Calculated properties

intermetallic La2Ag4InSn3 (space group P-4m2, #115) / r²SCAN / σ_abs/V for a small spherical nanoparticle in water at λ = 400–700 nm 17 μm²/μm³ / σ_abs/V for a small spherical nanoparticle in water at λ = 700–1350 nm 6.3 μm²/μm³
URu4B4 (space group I41/acd) / r²SCAN / number of electrons in occupied 6d states per U atom 2.6 / barycentre of the filled part of the U 6d band referenced to the Fermi energy -3.90 eV / number of electrons in occupied 5f states per U atom 2.8 / barycentre of the filled part of the U 5f band referenced to the Fermi energy -1.21 eV / number of electrons in occupied 4d states per Ru atom 7.1 / barycentre of the filled part of the Ru 4d band referenced to the Fermi energy -3.42 eV
strontium platinum iridium oxide (SrPtIrO6) (space group P312, #149) / HSE / calculated minimum direct band gap 1.63 eV
K3Ca2MoO6 (space group C2/m) / r²SCAN+U / volume 14.8 Å3/atom
intermetallic Ta3Nb4Mo2 (space group C2/m, #12) / r²SCAN / NN Ta–Mo separation 2.76 Å / NN Nb–Mo separation 2.77 Å / d_NN(Nb–Nb) 2.80 Å / NN Ta–Nb separation 2.83 Å
calcium yttrium copper silicide (CaYCu4Si4) (space group P4/mmm, #123) / r²SCAN / mean Ca Bader volume 12.7 Å³ / mean Y Bader volume 14.9 Å³ / mean Cu Bader volume 14.4 Å³ / mean Si Bader volume 18.1 Å³
barium indium arsenide (Ba3InAs3) (space group Pnma, #62) / r²SCAN+rVV10 / centroid of the occupied As 4s PDOS (E_VBM = 0) -9.48 eV / number of electrons in occupied 4p states per As atom 4.5 / centroid of the occupied As 4p PDOS (E_VBM = 0) -1.31 eV
rubidium potassium gallium arsenide (RbK2GaAs2) (space group Ibam, #72) / r²SCAN+rVV10 / electron effective mass 0.16 m_e
SrGeSe2 (space group Pmc2_1, #26) / r²SCAN+rVV10 / elastic constant C44 20.8 GPa / elastic constant C55 29.4 GPa / elastic constant C66 42.5 GPa
intermetallic Ca3Rh3Zn (space group Cmcm, #63) / r²SCAN / σ_abs/V for a small spherical nanoparticle in water at λ = 400–700 nm 18 μm²/μm³ / σ_abs/V for a small spherical nanoparticle in water at λ = 700–1350 nm 5.0 μm²/μm³
Sr3Al2SbO9 (space group P-3m1, #164) / r²SCAN / ω_p 1.47 eV / square root of the mean-square Fermi velocity 2.10 ×10⁵ m/s / ρ_0 × λ 48.5 ×10⁻¹⁶ Ω m² / smallest principal plasma frequency 0.39 eV / maximum plasma energy ħω_p 1.78 eV / electrical resistivity times electron mean free path (ρ·λ) for transport along the best axis 33.1 ×10⁻¹⁶ Ω m²
RbNbOBr2Cl2 (space group C2, #5) / r²SCAN+rVV10 shifted to the HSE06 gap / optical absorption edge at 1 μm⁻¹ (direct transitions only) 3.42 eV / calculated offset of the absorption onset above the band gap 0.39 eV / optical absorption edge at 10 μm⁻¹ (direct transitions only) 3.53 eV / direct optical absorption coefficient α at λ = 589 nm 0.00 per μm / limiting efficiency of a 0.5-micrometre-thick solar cell based on the direct absorption spectrum 1.6 %
titanium cobalt arsenide (TiCoAs) (space group Pnma, #62) / r²SCAN / (ρλ)_max (worst transport axis) 119 ×10⁻¹⁶ Ω m²
yttrium hypocarbide (space group Cmcm, #63) / r²SCAN / (ρλ)_max (worst transport axis) 72.8 ×10⁻¹⁶ Ω m² / charge-current spin polarization P_j -22 %
ordered Ba0.25Ca0.75Mg (space group P4/mmm, #123) / r²SCAN / partial DOS of Ba 5d states at E_F per eV and Ba atom 1.51 / partial DOS of Ca 3d states at E_F per eV and Ca atom 0.80
intermetallic TiNbNiAu (space group P4mm, #99) / r²SCAN / σ_abs/V for a small spherical nanoparticle in water at λ = 400–700 nm 10 μm²/μm³ / σ_abs/V for a small spherical nanoparticle in water at λ = 700–1350 nm 3.6 μm²/μm³